crystal & symmetry & case & method & elastic Debye temperature [K] \\
\hline
Cu$_3$Pt$_5$ & Cmmm, orthorhombic & - & HSE12s & 260.8 \\
GeSiO$_4$ & Cmmm, orthorhombic & constrained to the SnSiO$_4$ lattice & r²SCAN & 755.5 \\
KSeO$_4$ & P-1, triclinic & - & r²SCAN & 237.0 \\
CdTeSe$_2$ & C2/m, monoclinic & - & optB88-vdW & 196.9 \\
wurtzite-derived Mg$_2$PN$_3$ & - & - & r²SCAN & 831.1 \\
ScIn$_3$O$_6$ & R-3, rhombohedral & constrained to the Y$_3$ScO$_6$ lattice & r²SCAN & 419.5 \\
Al$_4$Ga$_2$As$_5$P & P3m1, trigonal & - & r²SCAN & 396.4 \\
Pb$_2$MoTi$_3$ & Cmmm, orthorhombic & - & r²SCAN & 284.3 \\
PbIr & Cmcm, orthorhombic & - & r²SCAN & 219.7 \\
AuCaAs & P-6m2, hexagonal & - & r²SCAN & 227.1 \\
AgAu & I4$_1$/amd, tetragonal & I41/amd symmetry prior to optimization & GGA-PBEsol & 197.5 \\
Ba$_4$SrCdN$_2$Bi$_2$ & Cmmm, orthorhombic & - & r²SCAN & 228.7 \\